crystal  symmetry  system  functional  result  measured
tetragonal dichromium boride  -  -  LDA  calculated VBM–CBM gap 0.0 eV  band gap = 0 eV (tetragonal, metallic, no gap)
Ti2WMn3  P4/mmm, no. 123  -  MACE-MPA-0 (machine-learned potential)  lowest q = 0 optical phonon frequency ν_opt (minus sign if imaginary) 95.01 cm-1  -
Ag2AlBiO4  P2/m  -  optB86b-vdW  me* 0.66 m0  -
NbCr3Al2C2  P3m1, no. 156  -1% isotropic strain within the (0001) plane  r²SCAN  average volume per atom 12 Å^3/atom  -